DFT results

DFT (LDA) run on SrRu2Se6 (P-31m, No. 162) finished: volume = 22.3 Å³/atom
DFT-PBEsol run on ordered Hg0.25Zn0.75Te (I-42m, No. 121) (remark: doubtful) finished: static permittivity = 14.6
TM run on RuTi3Al4 (P4/mmm) finished: energy of formation = -0.43 eV/atom
DFT-r2SCAN run on Ta3Zr2Fe2 (C2/m, No. 12), (001) biaxial strain, ε = -2.4% finished: longest distance from Zr to its first shell of neighbours = 2.572 Å, strain normal to the (001) plane = 2.891 %
DFT-PBEsol run on Ca2CuGe2 (C2/m, No. 12), uniaxially strained by -0.5% along [100] finished: density of states within about 0.2 eV of the Fermi level = 0.319 states/eV per atom, energy relative to the unstrained cell = 0.215 meV/atom, uniaxial stress, positive in tension = -0.498 GPa
DFT-r2SCAN run on Sr3MoO6 (C2/m, No. 12), at a pressure of 10 GPa finished: onset of strong absorption (10 per μm) = 3.287 eV, reflectance at 589 nm = 16.24 %, refractive index at 589 nm = 2.350, extinction coefficient at 589 nm = 0.000, refractive index at 193 nm = 1.807, extinction coefficient at 193 nm = 0.090
PET-OMat-S (machine-learned potential) run on Sc2Ti2ReAl3 (I-4m2) finished: shear modulus (Hill average) = 49.02 GPa, Young's modulus (Hill average) = 128.4 GPa, elastic constant C11 = 222.5 GPa, elastic constant C12 = 23.00 GPa, elastic constant C13 = 96.89 GPa, elastic constant C33 = 137.2 GPa
DFT-PBEsol run on PbZnSSe (P63mc, No. 186) (remark: doubtful) finished: static permittivity = 11.8
DFT-HSE06 run on Ba2Na3Se2Te2 (I4/mmm) finished: density of states within about 0.2 eV of the Fermi level = 0.396 states/eV per atom
DFT-r2SCAN run on HfTe2 (hafnium ditelluride) (P-3m1, No. 164) (remark: without LO-TO splitting) finished: top optical phonon = 179 cm-1
rev-vdW-DF2 run on Hf3TiSe5Te3 (P3m1, No. 156), uniaxially strained by +2.4% along [1-100] finished: density of states within about 0.4 eV of the Fermi level = 0.320 states/eV per atom, energy relative to the unstrained cell = 4.286 meV/atom, uniaxial stress, positive in tension = 2.229 GPa
mBJ run on Mg2ZnO3 (I4/mmm, No. 139), (100) in-plane biaxial strain of +1%, no out-of-plane cell relaxation finished: computed smallest direct gap = 5.341 eV
DFT-PBEsol run on NaBiW2O8 (sodium bismuth tungstate) (C2/m, No. 12) finished: mean electron mass = 1.29 m_e
DFT-PBEsol run on Zr4Ti4CdAg3 (I4mm, No. 107) finished: computed band gap = 0.00 eV
DFT-r2SCAN run on NaNbO3 (sodium niobium oxide) (P4mm, No. 99) (remark: doubtful) finished: mean electron mass = 0.45 m_e
RS-DDH run on ordered Sr0.5Ba0.5O2 (C2/m, No. 12) finished: computed smallest direct gap = 5.183 eV